First-principles data

1. rhombohedral ordered ZnSe0.8S0.2 (R3m): r2SCAN hole mass (in the ab plane) 0.59 m_e, hole mass (along c) 3.9 m_e
2. SnGeS2 (Pmc21): r2SCAN+rVV10 shifted to the HSE06 gap refractive index at long wavelengths 3.40, electronic permittivity 11.6, refractive index at 589 nm 4.36, birefringence at long wavelengths 0.143, birefringence at 589 nm 0.151, onset of direct absorption at 1 per μm 1.83 eV
3. cubic Cs4F12Hg3Sr (Im-3m): r2SCAN shifted to the HSE06 gap refractive index at long wavelengths 1.61, electronic permittivity 2.60, refractive index at 589 nm 1.63, Abbe number 40, onset of direct absorption at 1 per μm 4.84 eV, calculated onset above band gap 1.43 eV
4. monazite CrLaO4: r2SCAN+U elastic constant (C46) -10.4 GPa
5. Zr3ZnN (Pm-3m): r2SCAN absorption of a small sphere in water (400 to 700 nm) 11 μm²/μm³, absorption of a small sphere in water (700 to 1350 nm) 5.1 μm²/μm³
6. tetragonal Ir2PdRh9 (P4/mmm): r2SCAN plasma frequency 7.08 eV, rms Fermi velocity 4.76 ×10⁵ m/s, resistivity times mean free path 5.03 ×10⁻¹⁶ Ω m², lowest plasma frequency 5.93 eV, highest plasma frequency 7.59 eV, resistivity times mean free path along best axis 4.46 ×10⁻¹⁶ Ω m²
7. orthorhombic In2RhY5 (Pbam): r2SCAN mean Bader charge (Y) 1.43 e, mean Bader charge (Rh) -2.76 e, mean Bader charge (In) -2.20 e
8. tetragonal Al2Pd9Te (P4/mmm): r2SCAN mean interband ε2 from 800 to 2500 nm 45
9. monoclinic Ba12P2Sb5 (C2/m): r2SCAN+rVV10 states at the Fermi level per eV per atom of its element (Ba 5d) 0.18, states at the Fermi level per eV per atom of its element (Sb 5s) 0.011, states at the Fermi level per eV per atom of its element (Sb 5p) 0.054, states at the Fermi level per eV per atom of its element (P 3p) 0.026
10. FeCoIrZn (F-43m): r2SCAN electrons per atom (filled shells, Zn 3d) 9.9, band centre from the Fermi level (filled shells, Zn 3d) -7.12 eV
11. CrZn8 (I4/mmm): r2SCAN plasma frequency 6.90 eV, rms Fermi velocity 10.2 ×10⁵ m/s, resistivity times mean free path 11.2 ×10⁻¹⁶ Ω m², lowest plasma frequency 6.49 eV, highest plasma frequency 7.66 eV, resistivity times mean free path along best axis 9.44 ×10⁻¹⁶ Ω m²
12. tetragonal GaMg5Zn4 (P4/mmm): r2SCAN energy of formation -0.08 eV/atom